At the r2SCAN meta-GGA level, the (130) surface of CoAl5Te3O18 (Cmm2) (no spin) shows a surface energy of 1.73 J m⁻².
At the r²SCAN+rVV10 level, a (001)-oriented surface of In<sub>3</sub>CsSb<sub>2</sub>Te<sub>2</sub> (#119) shows a surface energy of 0.33 J m⁻².
According to r2SCAN meta-GGA, a (10-11)-oriented surface of Zr<sub>6</sub>RuSi<sub>2</sub> (zirconium ruthenium silicide) (#189) has a surface energy of 1.88 J m⁻².
According to r2SCAN meta-GGA, the (001) surface of ScAl7N8 (Cm) has a surface energy of 2.05 J m⁻².
At the r²SCAN+rVV10 level, a (20-21)-oriented surface of TaWAs<sub>2</sub> (tantalum tungsten arsenide) (#187) shows a surface energy of 1.81 J m⁻².
According to r2SCAN meta-GGA, a (001)-oriented surface of Cu<sub>2</sub>B<sub>2</sub>TeSe<sub>3</sub> (#4) has a surface energy of 0.31 J m⁻².
At the r²SCAN+rVV10 level, a (001)-oriented surface of BaScSb (barium scandium antimonide) (#129) shows a surface energy of 0.34 J m⁻².
At the r²SCAN+rVV10 level, a (0001)-oriented surface of Cu<sub>2</sub>LiSi<sub>3</sub>P<sub>3</sub>S<sub>3</sub> (#144) (remark: may be polar) shows a surface energy of 0.75 J m⁻².
According to r2SCAN meta-GGA, the (01-18) surface of Ti3Be4C5 (R-3m) has a surface energy of 1.73 J m⁻².
At the r2SCAN meta-GGA level, a (310)-oriented surface of Sc<sub>4</sub>SnSb<sub>3</sub> (scandium tin antimonide) (#221) shows a surface energy of 0.86 J m⁻².
According to r²SCAN+U+rVV10, the (001) surface of Rb6Mn2ZrO2F10 (I4/mmm) (another cut) has a surface energy of 0.27 J m⁻².
According to r²SCAN+rVV10, the (01-12) surface of AcMg2Bi2 (P-3m1) has a surface energy of 0.54 J m⁻².
At the r2SCAN meta-GGA level, the (100) surface of karrooite (MgTi2O5) (Cmcm) shows a surface energy of 1.00 J m⁻².
According to r2SCAN meta-GGA, a (100)-oriented surface of Hf-Co-Rh-Bi compound Hf<sub>3</sub>CoRh<sub>2</sub>Bi<sub>3</sub> (#119) (spin-restricted) has a surface energy of 1.51 J m⁻².
At the r2SCAN meta-GGA level, a (20-1)-oriented surface of Ni<sub>6</sub>La<sub>6</sub>P<sub>16</sub>S (#8) (spin-restricted) shows a surface energy of 1.03 J m⁻².
According to r2SCAN meta-GGA, the (104) surface of GaSiSb (P41212) has a surface energy of 0.81 J m⁻².
At the r2SCAN meta-GGA level, a (114)-oriented surface of LiCu<sub>2</sub>AlS<sub>4</sub> (lithium copper aluminum sulfide) (#82) shows a surface energy of 0.46 J m⁻².
According to r2SCAN meta-GGA, the (001) surface of Nb6Si5 (Ibam) has a surface energy of 2.04 J m⁻².
At the r2SCAN meta-GGA level, the (31-1) surface of Bi2O2(SO4) (C2/c) shows a surface energy of 0.47 J m⁻².
At the r2SCAN meta-GGA level, a (111)-oriented surface of Cu<sub>2</sub>HgTiS<sub>4</sub> (copper mercury titanium sulfide) (#111) shows a surface energy of 0.44 J m⁻².
According to r2SCAN meta-GGA, a (10-14)-oriented surface of La<sub>2</sub>BaSi<sub>2</sub>S<sub>2</sub> (#166) has a surface energy of 0.59 J m⁻².
At the r2SCAN meta-GGA level, a (10-10)-oriented surface of Re<sub>6</sub>IrB<sub>3</sub> (rhenium iridium boride) (#186) shows a surface energy of 3.38 J m⁻².
According to DFT (PBEsol), a (0001)-oriented surface of Sc<sub>7</sub>As<sub>5</sub>Te<sub>2</sub> (#166) has a surface energy of 1.11 J m⁻².
At the r²SCAN+U level, a (11-1)-oriented surface of Ca<sub>2</sub>WO<sub>5</sub> (calcium tungsten oxide) (#4) shows a surface energy of 0.83 J m⁻².